[PET-MAD-S 1.6+D3(BJ) (machine-learned potential)] ordered MgS0.5Te0.25Se0.25 in Pm: bulk modulus = 50 GPa
[r²SCAN] TiO2 in P6222: formation energy = -3.22 eV per atom [expt.: TiO2 (rutile, P42/mnm): formation enthalpy = -218 kcal/mol]